{"compound": "3R-MoS2", "system": "Ru in an interstitial position", "method": "DD-RSH-CAM", "remark": "a lower state may be missing; a charge may not be stable; this method missed its lab check on levels", "classical barrier to nonradiative capture (electron capture at charge +1) [eV]": 1.11}